Calculated properties

HSE06 gives BaZnCoF<sub>6</sub> (C2/c) a computed band gap of 5.03 eV. r²SCAN+rVV10 predicts that C<sub>17</sub>H<sub>15</sub>BrO<sub>2</sub>S (P-1) has a volume of 9.8 Å³ per atom. r²SCAN+rVV10 predicts that Cs<sub>2</sub>AgI<sub>3</sub> (Pnma) has a hole mass (along c) of 2.2 m_e, a hole mass (along b) of 2.4 m_e and a hole mass (along a) of 4.9 m_e. r²SCAN gives Sc<sub>11</sub>Mg<sub>9</sub>Ag<sub>4</sub> (Cmmm) a states at the Fermi level of 0.84 per eV per atom.